First-principles data

Formula & Symmetry & System & Theory & Result \\
\hline
Ta4AuC2As & P-6m2 & biaxially strained by -1.6% in the (0001) plane & PET-MAD-S 1.6 (machine-learned potential) & volume 14 Å³/atom \\
HfAu8 & I4/mmm & - & r2SCAN meta-GGA & density 18.09 g/cm³; mean distance to the nearest neighbour 2.896 Å; lattice constant a 8.891 Å; lattice constant c 4.074 Å; mean distance from the Au site to its 12 nearest neighbours 2.941 Å \\
Cs2LiCrH6 & P-3m1 & fixed Rb2LiCrH6 cell & mTASK & calculated band gap 4.4 eV \\
Tl3GaAlSb5 & Imm2 & - & BLYP & density of states within about 0.2 eV of the Fermi level 0.062 states/eV per atom \\